tetragonal LuAu₂B₂C (I4/mmm, no. 139) | PW91 | formation energy -0.07 eV atom⁻¹
tetragonal Mg₂MnVO₆ (P4/mmm, no. 123) | GGA-PBEsol (remark: doubtful: it includes the strain energy of another functional's geometry) | formation energy -2.15 eV atom⁻¹
monoclinic Ba₂Sr₂Sn₃Si₅ (Cm, no. 8) | r²SCAN | formation energy -0.43 eV atom⁻¹
orthorhombic PbO (lead monoxide) (Pmn2₁, no. 31) | PBE+D3(BJ) | formation energy -1.07 eV atom⁻¹; vs measured: PbO (phase not stated): formation enthalpy -217.32 kJ/mol (298.15 K)
monoclinic TaPtTe₄ (P2/m, no. 10) | DFT-LDA (remark: doubtful: it includes the strain energy of another functional's geometry) | formation energy -0.23 eV atom⁻¹
W3Mo3Co7 (R3m) | GGA-PBEsol | formation energy -0.07 eV atom⁻¹
monoclinic Nb₄AsP₃ (Cm, no. 8) | GGA-PBE | formation energy -0.94 eV atom⁻¹
trigonal LiSbSe₂ (P3m1, no. 156) | TPSS (remark: doubtful: it includes the strain energy of another functional's geometry) | formation energy -0.59 eV atom⁻¹